We ran PET-OMAD-S (machine-learned potential) on ordered GeS₀.₂Se₀.₄Te₀.₄ [R3m] and found that its volume is 23.0 Å^3/atom.
When IrRhCdGa [F4̄3m] is calculated with OFR2, the volume is 14.9 Å^3/atom.
When GaAlPAs [R3m] (-3% uniaxial strain along [0001]) is calculated with r2SCAN, the a-axis length is 3.960 Å, the c-axis length is 18.70 Å, the crystallographic density D_x is 3.975 g/cm3, the mean distance to the closest neighbouring atom is 2.367 Å, the minimum distance from As to its nearest neighbors is 2.416 Å and the d_max from As to its first coordination shell is 2.417 Å.
We ran LDA on PbZnS₂ [R3̄m] and found that its incompressibility is 83 GPa.